Simulation summary

| Formula | Space group | Case | Functional | Result |
|---|---|---|---|---|
| In4GaAl3N8 | #156 | B on the Al site (site 3 of 3), substitution level 1/9 | r2SCAN-L | substitution energy E_sub 3.58 eV |
| Ag2PbBr4 | #12 | - | MACE-MPA-0 (machine-learned potential) | volume 35.1 Å^3/atom |